DFT results

## AgCuAl₂ (P3m1, #156)
EAM (force field) results
remark: doubtful: it relaxed to a cell whose proportions differ from the given one's by over 8%
volume: 16 Å³ per atom